interstitial carbon close to the interface of nitridated SiO$_{2}$ on the polar faces of 4H-SiC (0.6 Å into the amorphous SiO2 from interface 2, the C face, (000-1), of 4H-SiC against nitrided SiO2, bonded to 1 C + 1 O at charge +2, bonded to 1 C + 1 O + 1 Si at charge -2) was studied in HSE06 hybrid DFT (remark: one site in one model; one charge is only metastable; includes a wider rearrangement of the stack; this method missed its lab check), where its vertical level above valence band of 4H-SiC (charge +1 to 0) equals 0.78 eV, its relaxation energy after the vertical transition (charge +1 to 0) equals 0.80 eV and its mass-weighted displacement ΔQ between the charge states (+1/0) equals 1.3 amu^½ Å.